Computed values

## 15R-silicon carbide, +2.4% isotropic strain within the (0001) plane
Vashishta (force field) results
strain energy: 15.61 meV/atom
average in-plane stress (σxx + σyy)/2 (tensile > 0): 9.597 GPa

## AlGa6N7 [C2/m], +1% (100) biaxial strain, out-of-plane dimension fixed
r2SCAN results
strain energy: 3.283 meV/atom
average in-plane stress (σxx + σyy)/2 (tensile > 0): 5.548 GPa

## rutile germanium dioxide, +3% (001) biaxial strain, out-of-plane dimension fixed
PET-OMAD-S (machine-learned potential) results
strain energy: 21.15 meV/atom
average in-plane stress (σxx + σyy)/2 (tensile > 0): 10.68 GPa

## stannite Cu2CdSnS4 [I-42m], +1.2% biaxial strain in the (001) plane
r2SCAN results
strain energy: 1.292 meV/atom
average in-plane stress (σxx + σyy)/2 (tensile > 0): 0.869 GPa

## RuNiGe2 [Pmn21], -1% biaxial strain in the (010) plane
r2SCAN results
strain energy: 2.373 meV/atom
average in-plane stress (σxx + σyy)/2 (tensile > 0): -2.571 GPa

## MoWS2Se2 [P-6m2], uniaxial strain ε = +1% along [1-100]
GFN1-xTB (tight binding) results
strain energy: 0.873 meV/atom
uniaxial stress (+ tensile, − compressive): 1.531 GPa

## SnGeTe2 [R-3m], +1.6% isotropic strain within the (0001) plane
PET-OMat-S (machine-learned potential) results
strain energy: 2.990 meV/atom
average in-plane stress (σxx + σyy)/2 (tensile > 0): 0.954 GPa

## PdCo2 [Immm], +3% isotropic strain within the (001) plane
MEAM (force field) results
strain energy: 27.94 meV/atom
average in-plane stress (σxx + σyy)/2 (tensile > 0): 11.60 GPa

## GaIn3SbAs3 [Pm], -1.5% isotropic strain within the (001) plane
PET-OMat-S (machine-learned potential) results
strain energy: 3.872 meV/atom
average in-plane stress (σxx + σyy)/2 (tensile > 0): -1.360 GPa

## GeSi5 [I-4m2], -0.75% biaxial strain in the (001) plane
Tersoff (force field) results
strain energy: 1.040 meV/atom
average in-plane stress (σxx + σyy)/2 (tensile > 0): -1.092 GPa

## PdTi3Si4 [Pm], +1% isotropic strain within the (001) plane
PET-MAD-S 1.6 (machine-learned potential) results
strain energy: 1.877 meV/atom
average in-plane stress (σxx + σyy)/2 (tensile > 0): 2.003 GPa

## beta-yttrium disilicate, under uniaxial strain of +3% in the [001] direction, other dimensions fixed
PET-OMat-S (machine-learned potential) results
strain energy: 6.836 meV/atom
uniaxial stress (+ tensile, − compressive): 5.441 GPa